First-principles data

Compound; Symmetry; Method; Incompressibility [GPa]
HfNb2C2; Immm, No. 71; r²SCAN; 214